Calculated properties

compound & space group & functional & result \\
\hline
SrCaMg$_{2}$Cl$_{8}$ & P2/m & r2SCAN+rVV10 & nearest neighbours (Mg–Cl) 2.48 Å; nearest neighbours (Ca–Cl) 2.69 Å; nearest neighbours (Sr–Cl) 2.83 Å \\
Ge(SO4)2·2H2O & P21/c & r2SCAN+rVV10 & nearest neighbours (H–O) 1.00 Å; nearest neighbours (S–O) 1.44 Å; nearest neighbours (Ge–O) 1.87 Å \\
Sr3Rh4As4 & I-43m & r²SCAN & nearest neighbours (Rh–As) 2.37 Å; nearest neighbours (Sr–As) 3.16 Å \\
LaFe$_{5}$Ga$_{7}$ & Imm2 & r²SCAN & nearest neighbours (Fe–Fe) 2.53 Å; nearest neighbours (Fe–Ga) 2.53 Å; nearest neighbours (La–Ga) 2.97 Å \\
AgAu$_{15}$In$_{4}$ & P4/mmm & r²SCAN & nearest neighbours (Ag–Au) 2.91 Å; nearest neighbours (Au–Au) 2.91 Å; nearest neighbours (Au–In) 2.93 Å \\
Ba$_{4}$Ag$_{5}$Au$_{2}$ & P2/m & r²SCAN & nearest neighbours (Ag–Ag) 2.77 Å; nearest neighbours (Ag–Au) 2.80 Å; nearest neighbours (Ba–Ag) 3.34 Å; nearest neighbours (Ba–Au) 3.37 Å \\
MgGeP & P-3m1 & r²SCAN & nearest neighbours (Ge–P) 2.33 Å; nearest neighbours (Mg–P) 2.50 Å \\
LuCdSn & I4/mmm & r²SCAN & nearest neighbours (Lu–Sn) 3.02 Å; nearest neighbours (Cd–Cd) 3.05 Å \\
SrSnVO$_{5}$ & C2/c & r2SCAN+U & nearest neighbours (V–O) 1.78 Å; nearest neighbours (Sn–O) 1.98 Å; nearest neighbours (Sr–O) 2.42 Å \\
AuRhSnS$_{3}$ & Cmcm & r²SCAN & nearest neighbours (Rh–S) 2.37 Å; nearest neighbours (Au–S) 2.44 Å; nearest neighbours (Sn–S) 2.59 Å \\
Ca2PdSb2 & C2/m & r2SCAN+rVV10 & nearest neighbours (Pd–Sb) 2.65 Å; nearest neighbours (Ca–Sb) 3.17 Å \\
Tl$_{3}$Cu$_{2}$O$_{4}$ & C2/c & r²SCAN & nearest neighbours (Cu–O) 1.88 Å; nearest neighbours (Tl–O) 2.48 Å \\
ThIBr & P21/m & r2SCAN+rVV10 & nearest neighbours (Th–Br) 3.03 Å; nearest neighbours (Th–I) 3.21 Å \\
NaTlTcF6 & P-31c & r²SCAN & nearest neighbours (Tc–F) 1.95 Å; nearest neighbours (Na–F) 2.30 Å; nearest neighbours (Tl–F) 2.78 Å \\
RbMg$_{2}$Cd$_{2}$Sb$_{3}$ & Pmmm & r2SCAN+rVV10 & nearest neighbours (Cd–Sb) 2.83 Å; nearest neighbours (Mg–Sb) 2.86 Å; nearest neighbours (Rb–Sb) 3.94 Å \\
BiNiIO$_{6}$ & P-31c & r²SCAN & nearest neighbours (I–O) 1.89 Å; nearest neighbours (Ni–O) 2.04 Å; nearest neighbours (Bi–O) 2.38 Å \\